Simulation summary

1. HCdOF, (010) film, about 11 Å thick (on the ordered crystal's own axes), with Br for the outermost F: N12-SX electron affinity 4.36 eV